First-principles data

compound & symmetry & theory & electron effective mass m* [m0] \\
\hline
Ir1 Li1 Te2 & P63/mmc & HSE06 & 0.45 \\
Cd2 Ge1 Te4 & I-4 & r²SCAN & 0.13 \\